According to HSE, an O vacancy near the interface of SiO<sub>2</sub> on 4H-SiC, polar (0001)/(000-1) faces (4H-SiC(000-1)/a-SiO<sub>2</sub>, C face, interface 2, 5.3 Å into a-SiO<sub>2</sub>, site coordinated by 2 Si) (remark: one site in one model; this method missed its lab check) has a Fermi contact coupling of 29Si at the atom carrying the most spin, charge state +1 of -1155.6 MHz.

At the HSE level, a missing Si atom near the interface of SiO<sub>2</sub> with Si(001) (model 3) (2.0 Å into the Si from interface 2, at a site bonded to 4 Si) (remark: one site in one model; this method missed its lab check) shows a Fermi contact coupling of 29Si at the atom carrying the most spin, charge state +1 of -246.9 MHz.